First-principles data

Calculations on a 5-layer stack of BN in Ab Bc Cb Bc Cb stacking (stacking sequence read from the bottom up, capital letters denote anions) with r2SCAN+rVV10 (remark: not checked against measurements) yield a ⟨φ⟩_5 − ⟨φ⟩_4 (layer averages of the electrostatic potential at the atoms, numbered from the lowest layer) of -26.2 mV and a 2D electron density gained by layer 5 from layer 4 beneath it of 0.17 ×10¹² cm⁻². Calculations on few-layer WS2 (5 layers, stacking order AbA-BcB-AbA-CaC-AcA) (stacking sequence read from the bottom up, capital letters denote anions) with r2SCAN+rVV10 (remark: not checked against measurements) yield a ⟨φ⟩_5 − ⟨φ⟩_4 (layer averages of the electrostatic potential at the atoms, numbered from the lowest layer) of -7.2 mV and a 2D electron density gained by layer 5 from layer 4 beneath it of 0.10 ×10¹² cm⁻². Calculations on a 5-layer MoS2 slab with the stacking sequence AbA-CaC-AcA-CbC-BcB (stacking sequence read from the bottom up, capital letters denote anions) with r2SCAN+rVV10 (remark: not checked against measurements) yield a ⟨φ⟩_5 − ⟨φ⟩_4 (layer averages of the electrostatic potential at the atoms, numbered from the lowest layer) of -8.7 mV and a 2D electron density gained by layer 5 from layer 4 beneath it of 0.05 ×10¹² cm⁻². Calculations on few-layer WSe2 (5 layers, stacking order AbA-BcB-AbA-CaC-AcA) (stacking sequence read from the bottom up, capital letters denote anions) with r2SCAN+rVV10 (remark: not checked against measurements) yield a ⟨φ⟩_5 − ⟨φ⟩_4 (layer averages of the electrostatic potential at the atoms, numbered from the lowest layer) of -6.8 mV and a 2D electron density gained by layer 5 from layer 4 beneath it of 0.11 ×10¹² cm⁻².